Simulation summary

monoclinic P21/c HfO2 co-doped with Mg (6.25%) and Ta (12.5%) on the cation sublattice, stress-free, one quasi-random Hf26Ta4Mg2O64 cell by DFT-LDA (remark: not checked against measurements) → energy relative to the polar Pca21 phase -61.7 meV per formula unit
Si, Bi–Bi defect pair (BiSi–BiSi), net spin 0 μB at charge +2 and 1 μB at charge +1 by HSE06 hybrid DFT (remark: one charge is never the lowest (negative U); the pair isn't bound at some charges; depends on the cell's size; such energies were too low in their lab check) → vertical emission energy if radiative (electron capture at charge +2) 0.32 eV, vertical photoionization energy (electron release from charge +1) 0.34 eV, vertical emission energy if radiative (hole capture at charge +1) 0.79 eV, vertical photoionization energy (hole release from charge +2) 0.82 eV
GaP, Pt at an interstitial site (Pt(i)) by HSE06 hybrid DFT (remark: a lower state may be missing; this method missed its lab check on levels) → emission width at 300 K (electron capture at charge +1) 0.28 eV
bare monoclinic ZrO2(001), ordered monolayer of the phosphonic acid C10H6F17O3P (R-PO(OH)2 → RPO3H* + H*, R = 1H,1H,2H,2H-perfluorodecyl, H* on a surface anion) by optB88-vdW on rev-vdW-DF2 geometries (remark: not checked against measurements; the surface may rebuild to a lower form; a small difference, which magnifies errors; at one density or more, protons moved, so the layer isn't quite the equation's product; at one density or more, includes a rearrangement of the surface; at one density or more, the reference surface relaxed to a lower form) → reaction energy per added molecule (on going from 1.86 to 2.48 per nm², negative if favourable) -3.7 eV
[Hg(NH2OH)2(H2O)3]²⁺(aq), distorted square pyramidal, singlet, ligand bound by 2 amine N, protonated at O on N ×2; ligand, in any protonation state: hydroxylamine by B3LYP-D4/C-PCM with no outer waters → O-H bond length of the most positive H 0.970 Å, zero-point energy 413.8 kJ/mol, coordination number of Hg 5
4H-SiC [P63mc], Hg on Si's site, 4H polytype, charge -1, spin 1/2, on the hexagonal site of Si, about C1 symmetry, nucleus: Hg with 4 C at 2.15 to 2.22 Å, part of the defect, 2.22 Å from the atom with the most spin by HSE06 hybrid DFT (remark: the isotropic part lacks core polarization) → isotropic ¹⁹⁹Hg hyperfine coupling a -884 MHz, axial ¹⁹⁹Hg hyperfine coupling b (A∥ = a + 2b) 180 MHz
SrF2 [Fm-3m, #225], fluorite-type structure, in tension along [110], other stresses relaxed by HSE06 on r2SCAN geometries (remark: past the first instability in r2SCAN; on a coarse k-mesh that may miss the band edges) → band gap (at r2SCAN's highest stress) 7.85 eV
amorphous oxide of In and Zn in the atomic ratio 1:1, O atom (bonded to 4 In; 3.36 Å from the defect) at an O vacancy holding two H (charge +2; as one H on metal and a hydroxyl; the missing O was bonded to 2 In and 2 Zn; nearest metals Zn at 1.9 Å, In at 2.1 Å, Zn at 2.6 Å, In at 3.0 Å and In at 3.6 Å) by r2SCAN meta-GGA (remark: such values missed their lab check; a learned potential made the glass) → quadrupole coupling C_Q of ¹⁷O -2.41 MHz, field-gradient asymmetry η 0.43
rhombohedral LaAlO3 [R-3c], Ti on Al's site by DD-RSH-CAM (remark: this method missed its lab check on levels) → emission width at 300 K (hole capture at charge 0) 0.77 eV
substitutional magnesium impurity on a host site 0.7 Å below the stepped (211) face of rhodium by RPBE on rescaled rev-vdW-DF2 geometries (remark: the same calculation in rev-vdW-DF2 missed its lab check on pure metals) → substitution energy (Mg taken from solid Mg, Rh returned to solid Rh) -1.40 eV, segregation energy (from the like site 4.5 Å deep, negative if this site is favored) -0.78 eV
(0001) surface of fluorinated α-Al2O3, 10.2 F atoms/nm², ligand transfer F* + Sn(acac)2 → acac* + SnF(acac), which hands acac to a top Al atom (originally bonded to 2 O and 2 F), 1.37 nm² cell by HSE06-D3(BJ)//r2SCAN+rVV10 (remark: r2SCAN+rVV10 missed its lab check on barriers; a lower path may exist; the saddle covers only part of the step; the saddle may be that of another motion; the starting site has a lower form) → activation barrier (from the adsorbed state) 0.15 eV, transition-state energy (relative to the separated reactants) -0.43 eV, reverse barrier (from the adsorbed products) 2.02 eV
amorphous Al2O3 on amorphous InGaZnO4, O vacancy with 2 N in place of 2 O beside it (charge 0; 0.6 Å into the amorphous InGaZnO4 from the interface; nearest its centre are In at 1.5 Å, N at 1.8 Å and N at 1.8 Å) in a stack by PBEsol on HSE06 geometries (remark: atoms' shifts narrowly missed their lab check; one small model of the interface; includes a wider rearrangement of the stack) → initial-state O 1s binding-energy shift caused by the defect (one atom 3.0 Å from the defect's centre) 0.38 eV, initial-state O 1s binding-energy shift caused by the defect (one atom 3.2 Å from the defect's centre) 0.01 eV, initial-state Al 2p binding-energy shift caused by the defect (one atom 3.2 Å from the defect's centre) 0.03 eV, initial-state O 1s binding-energy shift caused by the defect (one atom 3.5 Å from the defect's centre) 0.48 eV, initial-state Al 2p binding-energy shift caused by the defect (one atom 3.6 Å from the defect's centre) 0.23 eV, initial-state O 1s binding-energy shift caused by the defect (one atom 3.6 Å from the defect's centre) 0.03 eV
α-cristobalite SiO2(101) with 4.9 ≡Si–OH per nm² and 4.9 added HF per nm², recoil ejection of F from the surface, kick along the outward normal to the F atom, which has no covalent bonds to the surface and lies 1.97 Å below the highest atom, 1.63 nm² cell at 0 K, one trajectory after a recoil of 3.608 eV, the departing fragment being the kicked atoms with any ligands that hung on them, less any that have broken away by r2SCAN molecular dynamics (remark: may be off, as the trajectory didn't conserve energy well) → kinetic energy of the departing fragment along the normal (at 98.86 fs) 0.90 eV, kinetic energy of the departing fragment along the normal (at 115.78 fs) 0.78 eV, kinetic energy of the departing fragment along the normal (at 133.27 fs) 0.86 eV, kinetic energy of the departing fragment along the normal (at 151.78 fs) 0.73 eV, kinetic energy of the departing fragment along the normal (at 172.07 fs) 0.59 eV
interstitial Fe inside the layer in free-standing monolayer InSe by HSE06 hybrid DFT (remark: the same atoms are lower as another defect; its charges may be different centres; such values missed their lab check) → transition level above valence band (+1/0) 1.71 eV, transition level below conduction band (+1/0) 0.56 eV, transition level relative to the vacuum level (+1/0) -4.73 eV, transition level above valence band (0/-1) 2.45 eV, transition level below conduction band (0/-1) -0.18 eV, transition level relative to the vacuum level (0/-1) -3.98 eV
O-modified W(110) (10.6 O nm⁻² added to the bare surface), recoil ejection of W from the surface, kick along the outward normal to the W atom, which has 10 W-W and 3 W-O bonds to the surface and lies 1.16 Å below the highest atom, 0.85 nm² cell at 0 K by r2SCAN molecular dynamics (remark: this method missed its lab check on differences between elements' cohesive energies; the free atom's calculated spin isn't the real one's; it probably has to squeeze past another atom; from the kinematics of one elastic head-on hit from behind, so not a sputtering threshold) → minimum He ion energy to give the threshold recoil 210 eV, minimum Ne ion energy to give the threshold recoil 49.1 eV, minimum Ar ion energy to give the threshold recoil 29.8 eV, minimum Kr ion energy to give the threshold recoil 20.3 eV, minimum Xe ion energy to give the threshold recoil 18.0 eV, minimum electron energy to give the threshold recoil 815 keV
amorphous oxide of Ga and Zn in the atomic ratio 1:2, O atom (bonded to 4 Zn; 2.86 Å from the defect) at interstitial H (charge -1; as a hydroxyl; nearest metals Zn at 2.4 Å, Zn at 2.4 Å, Ga at 2.5 Å, Zn at 2.9 Å and Zn at 3.1 Å) by r2SCAN meta-GGA (remark: such values missed their lab check; a learned potential made the glass; metals trap two of the electrons, and in HSE06 such forms are almost never as stable as charge +1; includes a lasting rearrangement of the glass) → quadrupole coupling C_Q of ¹⁷O -1.36 MHz, field-gradient asymmetry η 0.89
Zn2SnO4 (P4122) with 12.5% Ti substitution for Zn (3.1×10²¹ cm⁻³), periodic array of neutral dopants, site beside 6 O, at the undoped r2SCAN lattice by r2SCAN meta-GGA (remark: not checked against measurements) → change from spin-orbit coupling in the Fermi level's depth in the band (undoped host with as many electrons in rigid bands) -0.001 eV
ZrSi2 [Cmcm, #63], C49 structure, axes c < a < b, in tension along [010], other stresses relaxed by r2SCAN meta-GGA (remark: this method missed its lab check) → ideal tensile strength (first peak of the true stress) 19.0 GPa, ratio of the ideal strength to the Young's modulus 0.120
gas-phase abstraction Sc(Me-amd)Cp2 + OH → Sc(CH3NC(CH2)NCH3)Cp2 + H2O, Me-amd: N,N'-dimethylacetamidinate by ωB97X-D3(BJ) → reaction entropy at 298 K and 1 bar -3.9 J/(mol K), zero-point contribution to the reaction enthalpy -2.0 kJ/mol
Ru(C6H6)(chd) adsorbed on Al-terminated RuAl(100) precovered with 16.1 H per nm², 1.61 nm² cell, chd: 1,3-cyclohexadiene by rev-vdW-DF2 → shortest bond from adsorbate C to surface Al 2.09 Å, longest Ru-C bond length within the adsorbate 2.29 Å, longest C-C bond length within the adsorbate 1.58 Å
AlN, Zr–vacancy defect pair (ZrAl–VAl), charge -1, spin 1/2, about C1 symmetry, nucleus: Al with 4 N at 1.86 to 1.89 Å, 1.89 Å from the atom with the most spin by DD-PBE0 on HSE06 geometries → net spin on the atom (in its Voronoi cell) 0.003 electrons
reactant complex (RC) of the protolysis Ti(CH3)Cl3(g) + HCOOH(g) → Ti(HCOO)Cl3(g) + CH4(g), singlet by ωB97X-D3(BJ) → entropy at 298 K and 1 bar relative to the separated reactants -155.5 J/(mol K), Cl-H distance (additional bond between the two reactants) 2.06 Å, Cl-H Mayer bond order (additional bond between the two reactants) 0.16, total Hirshfeld charge on the first reactant's atoms -0.17 e
Be+Zr co-substituted rocksalt AlN (cation-site fractions: 25% Be, 25% Zr), stress-free, one quasi-random Al24Be12Zr12N48 cell by r2SCAN+rVV10 → volume per cation site 19.06 Å³
the reaction (CH3)2NNH2* → N(CH3)2* + NH2* on Ru(0001) precovered with 9.8 NH per nm², 1.02 nm² cell by harmonic transition-state theory on rev-vdW-DF2 (remark: this method missed its lab check on clean surfaces' barriers; the layer rearranges into a higher form than its reference, and a lower one may exist; any barrier to entering the layer is left out; may be too fast, as any rise to the separated fragments isn't counted) → log10 of the reaction probability per collision from the gas (300 °C, if the layer doesn't block it) -6.0